Cu (space group Fm-3m), non-close-packed step running along [11-2] on the (111) surface, unreconstructed monolayer-high step modeled by a (243) vicinal slab with 7.6 Å terraces, at the Cu site having 6 neighbors within a radius of 3.03 Å by PBEsol → outward displacement from the bulk position normal to the vicinal surface -0.16 Å, average bond length change relative to bulk -2.8 %, centroid of the occupied d-projected DOS with respect to E_F -2.34 eV
AlRu (310) (space group Pm-3m), Ru atom 0.75 Å beneath the outermost atom of a relaxed 1×1 slab, Ru–Al-terminated on both sides, thickness 16.0 Å, interlayer spacing 0.94 Å at the cleavage plane by r2SCAN (remark: r2SCAN probably overstates the clean faces' magnetism) → z − z_bulk (z along the outward surface normal) 0.04 Å, lateral displacement relative to the bulk-terminated position 0.21 Å, Bader charge -1.58 e, shortest ruthenium-aluminum distance 2.495 Å, local magnetic moment 0.66 μB